Calculated properties

formula	symmetry	case	method	remark	magnetic moment per atom [μB per atom]	experiment
orthorhombic chromium arsenide	-	-	RPBE	-	1.24	CrAs (zincblende, F-43m): saturation moment per atom = 1.5 μB (film, 300 K, epitaxial on GaAs(001), field in plane, SQUID magnetometry)
trigonal CoPdPt	P3m1	in the unit cell of CoPdNi	DFT-PBE	-	0.83	-
rhombohedral Li<sub>4</sub>MnCo<sub>3</sub>O<sub>8</sub>	R-3m	-	DFT-PBE	-	0.12	-
delafossite silver nickelate	R-3m	-2.4% [11-20] uniaxial strain	DFT-PBE	-	0.23	-
hexagonal LuFeO<sub>3</sub>	P6<sub>3</sub>cm	uniaxial [0001] strain of -2.4%, laterally clamped	DFT-PBE	-	0.80	unstrained LuFeO3 (orthoferrite, Pnma): saturation moment per atom = 0.0108 μB (in a saturating field, weak ferromagnetic moment of canted antiferromagnet)
orthorhombic FeCo<sub>2</sub>Sn<sub>3</sub>	Cmmm	-1% [100] uniaxial strain	DFT-PBE	-	0.27	-
cubic Pb<sub>2</sub>FeCoO<sub>6</sub>	Fm-3m	-	vdW-DF-cx	-	0.50	-
rhombohedral LiVC<sub>2</sub>O<sub>6</sub>	R32	-	PBE+D2	-	0.20	-
hexagonal CeAuSn	P6<sub>3</sub>mc	uniaxial [0001] strain of +2%, laterally clamped	DFT-PBEsol	-	0.33	-
CdCl2-type NiCl2	R-3m	-1.5% biaxial strain in the (0001) plane	B3LYP	-	0.67	-
monoclinic VNbO<sub>4</sub>	P2<sub>1</sub>	ferromagnetic (001) sheets with alternating magnetization	DFT-PBE	-	0.00	-
tetragonal MnCo	P4/mmm	biaxially strained by -2% in the (110) plane	WC	-	0.39	-
trigonal FeNi<sub>2</sub>O<sub>3</sub>	P-3m1	+1.6% equibiaxial strain in (10-10), other strain components zero	vdW-DF-C09	not the ground state	1.22	-
monoclinic TiVO<sub>4</sub>	Cm	biaxially strained by -1.2% in the (010) plane	DFT-PBE	-	0.17	-
monoclinic manganese(II) pyrophosphate (Mn<sub>2</sub>P<sub>2</sub>O<sub>7</sub>)	C2/m	C2/m symmetry prior to optimization	DFT-r2SCAN	-	0.91	-
rhombohedral PtFe	R-3m	biaxially strained by -2% in the (0001) plane	DFT-PBEsol	not the ground state	0.00	unstrained PtFe (L1_0, P4/mmm): saturation moment per atom = 1.7 μB (approximate value, magnetometry)